Computed values

Al2B3As3Sb2 (Imm2), 16 GPa / r²SCAN / minimum first-shell distance around Al: 2.312 Å